First-principles data

h-BN, boron vacancy paired with hydrogen at an interstitial site (V_B–H_i), at the measured lattice, charge -1, spin 1/2, about C2v symmetry, nucleus: B with 3 N at 1.44 to 1.45 Å, 3.78 Å from the atom with the most spin, mean of 2 alike / r2SCAN on HSE06 geometries (remark: in a test radical the isotropic part was over 25% off the all-electron value) / a_iso(¹¹B) 5.75 MHz / dipolar hyperfine coupling T of ¹¹B (A∥ = a_iso + 2T) 0.85 MHz